Simulation summary

Calculations on the aqueous oxidation of the Si-H bond of Si(OH)3-H by H2O2 with HF (3 further explicit waters, etchant at 1 mol/L, its parts already together, multistep oxidation) with ωB97M-V/SMD//B3LYP-D4 (remark: this method missed its lab check) yield a maximum Gibbs energy rise from the reactants or any minimum to a later transition state at 25 °C of 119.6 kJ/mol and a decadic logarithm of the Eyring–Polanyi rate per bond in s⁻¹ at 25 °C with the pre-formed etchant complex at 1 mol dm⁻³ of -8.2. Calculations on an In atom (bonded to 6 O; 2.88 Å from the defect) at interstitial H (charge +1; as a hydroxyl; nearest metals In at 2.5 Å, In at 2.5 Å, Ga at 2.5 Å, Ga at 2.5 Å and In at 2.9 Å) in amorphous In-Ga-Zn oxide (In:Ga:Zn = 2:1:1) with r2SCAN (remark: such values missed their lab check, which had only other elements; a learned potential made the glass) yield a C_Q(¹¹⁵In) of 220 MHz and a η (EFG) of 0.40. Calculations on the surface reaction CHC(O)O_ads → CC(O)O_ads + H_ads on single-crystal Rh(100) with rev-vdW-DF2 yield a d_TS(C-H), breaking bond of 1.40 Å, an imaginary frequency of the transition state (magnitude, rigid slab) of 309 cm-1, a total net Bader charge of the adsorbed species in the TS geometry of -0.79 e and a ZPVE correction to the forward barrier height of -0.16 eV. With r²SCAN ΔSCF on r²SCAN+rVV10 geometries, we obtain for a C atom (in a molecule with no bond to the surface; bonded to H, C and 2 Co) of intact adsorbed dicobalt hexacarbonyl tert-butylacetylene on (101)-oriented α-cristobalite SiO2 with a single-silanol surface concentration of 4.9 × 10¹⁴ cm⁻² (surface coverage 0.61 nm⁻²) (remark: its lab check passed, but had no case like this) a BE(C 1s) relative to E_vac of the surface prior to adsorption (single-line experimental calibration) of 289.70 eV. Calculations on 2H-MoTe2 (P63/mmc) with 6.25% of the Te atoms replaced by F (1.6×10²¹ cm⁻³) (bulk vdW solid, neutral dopant array, undoped-host lattice parameters from r2SCAN+rVV10, site point group 3m, SOC off) with LAK on r²SCAN+rVV10 geometries (remark: not checked against measurements; another form is close in energy, and other methods may prefer it) yield a M_tot per dopant of 1 μB, a μ(F) of 0.00 μB and a local magnetic moment on the neighbors of F of 0.97 μB. With ωB97M-V//ωB97X-D3(BJ), we obtain for the gas-phase dissociative electron attachment e⁻ + Pt(OH)(dmap) → Pt(dmap)⁻ (rearranged) + OH (dmap: 1-dimethylamino-2-propoxo) (remark: not checked against measurements) a thermochemical onset at 0 K of 2.76 eV. With DD-PBE0 on HSE06 geometries, we obtain for Nb_Hf–La_Hf in monoclinic hafnium oxide (charge +2, spin 1, about C1 symmetry, nucleus: Hf with 7 O at 2.00 to 2.42 Å, 7.44 Å from the atom with the most spin) (remark: the isotropic part lacks core polarization) a ¹⁷⁷Hf Fermi contact hyperfine interaction of -12.0 MHz and a ¹⁷⁷Hf dipolar HFC A_dip (A∥ = A_iso + 2A_dip) of 0.52 MHz. With HSE06 ΔSCF on r²SCAN geometries, we obtain for F on O's site next to Mg on Ga's site in β-Ga2O3 in C2/m (charge 0, on the O site with 3 Ga at 1.84 to 1.94 Å and the Ga site with 6 O at 1.94 to 2.07 Å, atom: F with 2 Ga at 1.91 to 2.17 Å and 1 Mg at 2.11 Å, part of the defect) (remark: such values missed their lab check, which had only other elements) a F 1s BE shift referenced to the fluorine-on-oxygen defect with charge +1 of -0.30 eV. With r²SCAN+rVV10, we obtain for the reaction O-H* + (O)2SiHCl* → (O)3SiH* + HCl (later ligand exchange; following O-H* + SiHCl3 → O-SiHCl2* + HCl and then O-H* + O-SiHCl2* → (O)2SiHCl* + HCl; the grafted Si is bonded to two O of the surface) on α-phase Al2O3(0001) surface after hydroxylation, with an areal density of bridging OH of 15.3 nm⁻² (surface cell area 1.37 nm²) (remark: the saddle covers only part of the step) a change in activation barrier due to zero-point energy of -0.03 eV. Calculations on a Zn atom (bonded to 5 O; 3.48 Å from the defect) at an O vacancy holding one H (charge -1; as H on metal; the missing O was bonded to 1 In, 2 Ga and 1 Zn; nearest metals Zn at 1.9 Å, Ga at 1.9 Å, In at 2.5 Å, Ga at 2.9 Å and Ga at 3.1 Å) in InGaZnO4 in the amorphous phase with HSE06 on r²SCAN geometries (remark: such values missed their lab check; a learned potential made the glass; it may ionize in a larger cell; metals trap two of the electrons, and in HSE06 such forms are almost never as stable as charge +1; includes a lasting rearrangement of the glass) yield a ⁶⁷Zn quadrupolar coupling constant C_Q of 22.5 MHz. With HSE06, we obtain for V_N–S_N in wurtzite aluminum nitride in #186 (charge +1, spin 1/2, about C1 symmetry, nucleus: S with 4 Al at 2.21 to 2.27 Å, part of the defect, 2.27 Å from the atom with the most spin) (remark: the isotropic part lacks core polarization) a smallest-magnitude principal component of A(³³S) of 1.84 MHz, an intermediate-magnitude principal value of the ³³S hyperfine tensor of 2.02 MHz and a largest-magnitude principal value of the ³³S hyperfine tensor of 2.27 MHz. With r2SCAN, we obtain for V_O–Mg_Hf in ordered Hf0.5Zr0.5O2 in #7 (ordered alloy, lowest-energy configuration for each charge state) (remark: not checked against measurements) a lowest eigenvalue of the elastic dipole tensor in charge state 0 (positive for lattice expansion) of -5.6 eV, an intermediate eigenvalue of the elastic dipole tensor in charge state 0 (positive for lattice expansion) of 2.2 eV and a highest principal component of the elastic dipole tensor, P_max (charge state 0, positive for expansion of the host) of 4.9 eV. With PBEsol on rescaled r²SCAN geometries (VASP), we obtain for Li interstitial at the (111) ISF in cubic carbon (C) in #227 (q = +1, with respect to the lowest-energy site in the bulk) (remark: not checked against measurements) a segregation energy at a site with 6 carbon neighbours, 1.0 Å from the fault centre of -0.976 eV. Calculations on one B atom on free-standing pristine monolayer 1H-MoS2 with r²SCAN+rVV10 (remark: r2SCAN+rVV10 missed the one such barrier measured; the top may be in a higher spin state; the top is a crossing of two spin states, not a saddle) yield a TS energy for crossing the sheet (free-atom reference) of -2.02 eV. Calculations on an N atom (bonded to N, and to N and Si of the surface) of intact adsorbed N2O on bare β-Si3N4 (0001) surface (surface coverage 0.67 nm⁻²) with HSE06 ΔSCF on r²SCAN+rVV10 geometries (remark: not checked against measurements; the surface is metastable, as it has a lower form; less sure, as electrons probably drifted into a level that the hole pulls down) yield a N 1s core-electron binding energy shift (ΔCEBE) relative to N bound to N in an isolated N2O molecule of -1.12 eV. Calculations on C-doped Pca2₁ HfO2 with C substituting on 1.56% of the anion sublattice and compensating O vacancies on 1.56% of O sites (zero stress, Hf32CO62 supercell, homogeneous switching with the polar and spacer layers exchanging roles) with r²SCAN+rVV10 (remark: this method missed its lab check; another path to the same state is lower; real films switch at far lower fields) yield an intrinsic coercive field for forward switching, from the steepest slope of the energy path of 15.2 MV/cm and a homogeneous-switching coercive field from the path's steepest slope, backward of 15.2 MV/cm. With r²SCAN+rVV10 on rev-vdW-DF2 geometries, we obtain for an ordered monolayer of the sulfonic acid C6H6O3S (R-SO3H → RSO3* + H*, R = phenyl, H* on a surface anion) on bare MgO(100) (4.55 molecules per nm², 2 per cell) (remark: not checked against measurements) a per-molecule reaction energy ΔE_r (from the uncoated surface and gaseous reactant, ΔE_r < 0 favorable) of -2.40 eV. Calculations on gaseous Mg(SMe)2 (name: bis(methanethiolato)magnesium) with binary-encounter-Bethe (BEB) theory on G0W0 levels//ωB97X-D3(BJ) (remark: not checked against measurements) yield a total ionisation cross section σ_ion for 70 eV electrons of 17.8 Å², a total ionisation cross section σ_ion for 100 eV electrons of 16.6 Å², a total ionisation cross section σ_ion for 200 eV electrons of 12.3 Å², a total ionisation cross section σ_ion for 500 eV electrons of 6.86 Å² and a total ionisation cross section σ_ion for 1000 eV electrons of 4.07 Å². Calculations on V_Ge near the interface of HfO2/SiO2 on Si0.75Ge0.25(001) strained to Si (in Si0.75Ge0.25, 1.7 Å off interface 4, lower face (001) of Si0.75Ge0.25 against SiO2, bonded to 4 Si) with HSE06 (remark: one site in one model; the defect moves or rebonds away from this site) yield a net spin polarization N↑ − N↓ in charge state -2 of 0.00 μB and a shortest distance between Si atoms on opposite sides of the vacancy, charge state -2 of 2.42 Å. With optB88-vdW//rev-vdW-DF2, we obtain for Zr(CH3O)(MeCp)2(CH2) adsorbed on Si-terminated ZrSi2(021) (axes c < a < b) (remark: the same calculation in rev-vdW-DF2 missed its lab check) a formation energy w.r.t. Zr(s) + CH4(g) + H2O(g) + H2(g) of 9.09 eV. With PBEsol on r²SCAN geometries, we obtain for Ag interstitial in a-ZrSiO4 (cell average, taking the minimum-energy configuration from each cell) (remark: not checked against measurements; a learned potential made the glass; a charge between them is left out, as it didn't stay on the guest) a (+/-) defect level above the top of the valence band of 3.21 eV. Calculations on the gas-phase dissociative ionization e⁻ + Te(OH)(OtBu) → Te(OH)⁺ + OtBu + 2 e⁻ with PBE0-D3(BJ)//ωB97X-D3(BJ) (remark: not checked against measurements) yield a thermochemical onset at 0 K of 10.92 eV. With r2SCAN, we obtain for an In atom (bonded to 5 O; 3.26 Å from the defect) at an O vacancy (charge +2; the missing O was bonded to 1 In and 3 Zn; nearest metals Zn at 2.1 Å, Zn at 2.1 Å, In at 2.5 Å, Zn at 2.8 Å and In at 3.3 Å) in a-In-Zn-O (cation ratio In:Zn = 1:3) (remark: not checked against measurements; a learned potential made the glass; without the cell's charged background, about 0.2 eV higher per unit of positive charge; with the core hole its sign may differ) an In 1s XPS binding energy shift (initial-state approximation) referenced to the mean of all In sites in the defect-free film of 0.14 eV and an In 1s binding energy shift in the initial-state approximation, relative to the same atom without the defect of 0.05 eV. With r²SCAN+rVV10, we obtain for an SnS-type monolayer of Si2SSe (Si and S above, Si and Se below) (in a form with the cell's two metals shifted opposite ways, on the polar form's lattice) (remark: not checked against measurements; the gap closes away from the polar form, so it's sensitive to the k-mesh; the gap closes, so it's sensitive to the k-mesh) an energy relative to the polar phase of 334.83 meV per 4-atom cell. Calculations on the reaction SiH4* → SiH3* + H* on Si-terminated CoSi2(111) precovered with 2.7 (Cp) per nm² (1.49 nm² cell) with RPBE//rev-vdW-DF2 (remark: the barrier may be too high, as the path starts above the reactants' lowest state; the layer rearranges into a higher form than its reference, and a lower one may exist; the search may have missed a lower arrangement of the layer; the saddle is mainly another motion than the bond's breaking) yield a reverse activation energy relative to the separately adsorbed products of 1.09 eV and a transition-state energy relative to the gas-phase reactant of 0.76 eV. With r2SCAN, we obtain for an O atom (bonded to 3 In; 2.64 Å from the defect) at interstitial H (charge -1; as H on metal; nearest metals Zn at 1.7 Å, In at 1.8 Å, Zn at 2.8 Å, Ga at 3.1 Å and In at 3.2 Å) in a-In–Ga–Zn–O with cation ratio In:Ga:Zn = 3:1:1 (remark: such values missed their lab check; a learned potential made the glass; usually not the lowest form at this charge) a C_Q(¹⁷O) of 5.65 MHz and a η (EFG) of 0.71. With r²SCAN+rVV10 on rev-vdW-DF2 geometries, we obtain for an ordered monolayer of C6H6O (R-OH → RO* + H*, R = phenyl, H* on a surface anion) on uncovered (10-10) surface of hexagonal wurtzite-type ZnO (2.39 molecules per square nanometre, with 2 in the computational cell) (remark: this kind of calculation missed its lab check; such changes were mostly too negative) a work function shift ΔΦ on coating (vacuum-level step, excluding band bending) of -0.53 eV. Calculations on V_O–Ca_La in rhombohedral perovskite lanthanum aluminate (most stable configuration of each charge state) with r2SCAN (remark: rough, as the host's stress is far from linear; not checked against measurements) yield a defect relaxation volume in charge state +1 at E_F = E_VBM of -2.9 Å³, a relaxation volume in charge state +1 with the Fermi level at the conduction band minimum of -3.8 Å³, a gradient of formation energy against tensile biaxial strain, (001) plane, charge +1, p-type limit (E_F at VBM) of 55 meV/%, a strain derivative of the defect formation energy for uniaxial stress along [100] (tensile strain positive), charge state +1, E_F at the VBM, minimum over defect orientations of -14 meV/% and a strain coefficient of the formation energy (tension positive) for uniaxial loading along [100] with free lateral relaxation, most positive over orientations, charge +1, Fermi level at E_V of 26 meV/%. With ωB97M-V//ωB97X-D3(BJ), we obtain for gaseous Mg(NH2)(NHtBu) (name: amido(tert-butylamido)magnesium) a contribution of nitrogen 2p atomic orbitals to the molecular orbital that loses an electron on vertical ionization of 84 %, a contribution of carbon 2p atomic orbitals to the molecular orbital that loses an electron on vertical ionization of 8 % and a √⟨r²⟩ of the orbital emptied upon vertical ionization of 1.4 Å. With r²SCAN+rVV10//rev-vdW-DF2, we obtain for the reaction Al(N(CH3)2)3* + ZrI4* → Al(N(CH3)2)3I* + ZrI3* on Al-terminated D023-ZrAl3(110) (remark: the same calculation in rev-vdW-DF2 missed its lab check; a lower path, on which other bonds change too, may exist) a barrier height from the separately adsorbed reactants of 1.67 eV. Calculations on amorphous Ni50Zr50 with one Zr atom replaced by Zn (averaged over sites) with r2SCAN (remark: not checked against measurements; a learned potential made the glass; only 2 sites gave a value) yield an E_sub with μ_Zn and μ_Zr set to the bulk elements of -0.03 eV. With r2SCAN, we obtain for the bound vacancy–phosphorus pair in cubic aluminum (Al) in #225 (phosphorus with 12 Al in its first coordination shell) a shortest phosphorus-aluminum distance of 2.81 Å and a distance from P to the nearest ideal Al lattice site (vacant) of 0.00 Å.